Calculated properties

1. Zn$_6$Rh$_5$Ni [Immm]: r²SCAN unscreened plasma energy of free electrons 6.01 eV, least unscreened plasma energy over polarisations 5.65 eV, lowest plasmon 19.29 eV, plasmonic quality −ε1/ε2 at 633 nm 0.04, sunlight absorbed by an opaque piece 37 %, daylight through a 10 nm film 27 %
2. InIrMg$_3$ [P2$_1$/m]: r²SCAN interband ε2 (3 eV) 14, interband ε2 (5 eV) 5.8